Simulation summary

Hg3S2Se in P3m1, #156 / LDA / mean atomic volume: 26 Å³ per atom